Calculated properties

formula, space group, method, static dielectric constant
CsC, P-62m, DFT (r2SCAN), 9.7